First-principles data

Crystal  Space group  System  Method  Result
cubic ScCo$_2$Al  No. 225  keeping the ScCo$_2$Sn lattice  PBEsol+DMFT  largest lasting moment of a d shell in the paramagnet 0.123 μB; largest instantaneous moment of a d shell 1.422 μB; mass enhancement of the quasiparticles 1.409
Fe3CoMn2  P4/mmm  -  PBEsol+DMFT  largest lasting moment of a d shell in the paramagnet 0.813 μB; largest instantaneous moment of a d shell 2.167 μB; mass enhancement of the quasiparticles 1.946
infinite-layer SrCuO2  P4/mmm  +0.8% biaxial strain in the (001) plane  PBEsol+DMFT  largest lasting moment of a d shell in the paramagnet 0.163 μB; largest instantaneous moment of a d shell 0.745 μB; mass enhancement of the quasiparticles 1.583
cubic ZrNbAl$_4$  No. 216  -  PBEsol+DMFT  largest lasting moment of a d shell in the paramagnet 0.111 μB; largest instantaneous moment of a d shell 1.747 μB; mass enhancement of the quasiparticles 1.043
orthorhombic TiHf$_2$Ge$_6$  No. 21  -  PBEsol+DMFT  largest lasting moment of a d shell in the paramagnet 0.103 μB; largest instantaneous moment of a d shell 1.626 μB; mass enhancement of the quasiparticles 1.050
tetragonal VGeAs  No. 107  -  PBEsol+DMFT  largest lasting moment of a d shell in the paramagnet 0.248 μB; largest instantaneous moment of a d shell 1.889 μB; mass enhancement of the quasiparticles 1.257
hexagonal Ni$_2$GeSb  No. 187  -  PBEsol+DMFT  largest lasting moment of a d shell in the paramagnet 0.056 μB; largest instantaneous moment of a d shell 0.975 μB; mass enhancement of the quasiparticles 1.218
cubic MnAl  No. 221  under biaxial strain of -0.8% in the (110) plane  PBEsol+DMFT  largest lasting moment of a d shell in the paramagnet 2.419 μB; largest instantaneous moment of a d shell 2.869 μB
AgMnInS3  P1  +1% biaxial strain in the (001) plane  PBEsol+DMFT  largest lasting moment of a d shell in the paramagnet 4.718 μB; largest instantaneous moment of a d shell 4.748 μB
tetragonal TaV$_3$P$_2$  No. 107  -  PBEsol+DMFT  largest lasting moment of a d shell in the paramagnet 0.508 μB; largest instantaneous moment of a d shell 1.967 μB; mass enhancement of the quasiparticles 1.296
rhombohedral Ti$_2$SnN  No. 160  -  PBEsol+DMFT  largest lasting moment of a d shell in the paramagnet 0.132 μB; largest instantaneous moment of a d shell 1.575 μB; mass enhancement of the quasiparticles 1.193
tetragonal CoAlGe  No. 129  under biaxial strain of +1% in the (110) plane  PBEsol+DMFT  largest lasting moment of a d shell in the paramagnet 0.270 μB; largest instantaneous moment of a d shell 1.359 μB; mass enhancement of the quasiparticles 1.460
hexagonal Co$_3$N  -  -  PBEsol+DMFT  largest lasting moment of a d shell in the paramagnet 0.567 μB; largest instantaneous moment of a d shell 1.577 μB; mass enhancement of the quasiparticles 2.172
orthorhombic Ta$_3$Nb  No. 63  -  PBEsol+DMFT  largest lasting moment of a d shell in the paramagnet 0.121 μB; largest instantaneous moment of a d shell 1.732 μB; mass enhancement of the quasiparticles 1.028
cubic NbNiCo$_4$  No. 216  -  PBEsol+DMFT  largest lasting moment of a d shell in the paramagnet 0.507 μB; largest instantaneous moment of a d shell 1.757 μB; mass enhancement of the quasiparticles 1.898
orthorhombic Hf$_3$VCN$_3$  No. 47  -  PBEsol+DMFT  largest lasting moment of a d shell in the paramagnet 2.274 μB; largest instantaneous moment of a d shell 2.607 μB